Simulation summary

PdPt<sub>5</sub>Ge<sub>3</sub> (Amm2, orthorhombic) / DFT (PBEsol) / E<sub>form</sub>: -0.42 eV atom⁻¹